{"compound": "pre-reaction complex of the gas-phase protolysis IrF6 + CH3OH → Ir(CH3O)F5 + HF", "system": "spin multiplicity 4", "method": "ωB97X-D3(BJ)", "r(H–F) for the bond made in the reaction [angstrom]": 1.13, "hydrogen-fluorine bond order from Mayer analysis for the bond that the reaction forms": 0.53}